DFT results

## Ca3GeO5 (space group P-43m, no. 215)
HSE12 results
min. optical phonon freq. at Γ (imag. as negative): 147.3 cm⁻¹

## Cd3Mg2S4Se (space group Imm2, no. 44)
r2SCAN results
min. optical phonon freq. at Γ (imag. as negative): 41.17 cm⁻¹
mean high-frequency relative permittivity: 4.833
long-wavelength index of refraction (isotropic average): 2.199